Computed values

transition-state theory on optB88-vdW//r2SCAN+rVV10 predicts that the reaction O-H* + Hf(OiPr)4 → O-Hf(OiPr)3* + iPrOH (Hf(OiPr)4 = tetraisopropoxohafnium) at a full inhibitor layer of acetic acid (bound by AcOH + OH* → C2H3O2* + H2O; 3.4 per nm²) on amorphous SiO2 with 4.1 OH per nm² (1.45 nm² cell, gas at 10 Pa) (remark: not checked against measurements; from a constrained structure, not a true saddle; one patch of a glass that a learned potential made; the separated products may be too high; the slab has a lower form; the true top may be higher; with estimated vibrations) has a log₁₀ of the net reaction rate per surface site (s⁻¹) at 150 °C, side reactions ignored of 3.5, a log₁₀ of the net reaction rate per surface site (s⁻¹) at 250 °C, side reactions ignored of 3.9 and a log₁₀ of the net reaction rate per surface site (s⁻¹) at 350 °C, side reactions ignored of 2.9.
DFT-HSE06 gives missing O atom with 2 Cl atoms added, near the boundary of amorphous Al2O3 on amorphous InGaZnO4 (0.6 Å into the amorphous Al2O3 from interface 1) (remark: one site in one model; a metastable level; this method missed its lab check) a +2/+1 CTL referenced to the VBM of amorphous InGaZnO4 of 1.32 eV.